crystal  space group  case  functional  remark  result
CuCsBr2  P4/nmm  -  PBEsol+D3(BJ)  -  direction-averaged hole mass m_h (harmonic mean) 1.076 m0; c11 41.07 GPa; c12 38.00 GPa; c13 10.25 GPa; c33 58.77 GPa
SnZnO3  I4/mcm  -  r²SCAN  doubtful  direction-averaged hole mass m_h (harmonic mean) 1.909 m0
KAu2P  I-42d  +1.5% biaxial strain in the (001) plane  PBEsol  -  direction-averaged hole mass m_h (harmonic mean) 0.225 m0; strain energy 0.968 meV per atom; ⟨σ_∥⟩ (tension positive) 0.355 GPa
CdGdAsO  P4/nmm  -  LDA+U+SOC  -  direction-averaged hole mass m_h (harmonic mean) 0.224 m0; largest local spin magnetic moment μ_spin 6.817 μ_B; largest magnitude of the atomic orbital moment μ_L 0.015 μ_B
C6H3Cl3  C2/c  at 3 GPa  r2SCAN+D3(BJ)  -  direction-averaged hole mass m_h (harmonic mean) 1.431 m0
HgCa2O3  Immm  -  r²SCAN  doubtful  direction-averaged hole mass m_h (harmonic mean) 1.079 m0
ZnAs2F12  P-1  at 3 GPa  r2SCAN+D3(BJ)  doubtful  direction-averaged hole mass m_h (harmonic mean) 3.807 m0
NbGdO4  C2/c  +2% axial strain in the [010] direction  r²SCAN  -  direction-averaged hole mass m_h (harmonic mean) 1.660 m0; largest local spin magnetic moment μ_spin 6.934 μ_B; strain energy 2.746 meV per atom; longitudinal stress in uniaxial tension (+) or compression (−) 3.420 GPa
CrLi3H6  C2/m  -  r²SCAN  -  direction-averaged hole mass m_h (harmonic mean) 0.756 m0; largest local spin magnetic moment μ_spin 2.973 μ_B
C6H4F4Br2As2  P-1  -  r2SCAN+D3(BJ)-ATM  -  direction-averaged hole mass m_h (harmonic mean) 2.269 m0
Pb2ZrCaO6  F-43m  -  SCAN  doubtful  direction-averaged hole mass m_h (harmonic mean) 1.529 m0
scheelite-type GdAsO4  -  -  HSE12  -  direction-averaged hole mass m_h (harmonic mean) 1.741 m0; largest local spin magnetic moment μ_spin 6.956 μ_B
cubic perovskite YbKF3  -  -  HLE17  doubtful  direction-averaged hole mass m_h (harmonic mean) 4.410 m0
CuK5P2  R-3m  -  sX-LDA  doubtful  direction-averaged hole mass m_h (harmonic mean) 2.629 m0
ZnAs2Te  R3m  -  rev-vdW-DF2  -  direction-averaged hole mass m_h (harmonic mean) 0.229 m0; Voigt–Reuss–Hill shear modulus 24.08 GPa; E_Hill 62.09 GPa; c11 82.50 GPa; c12 38.02 GPa
PtNa2C6N6  P-31m  under biaxial strain of +1% in the (0001) plane  HSE06  doubtful  direction-averaged hole mass m_h (harmonic mean) 3.938 m0